{"compound": "half-Heusler VRuSb(111)", "method": "r2SCAN", "remark": "may be polar", "surface energy [J/m2]": 1.9}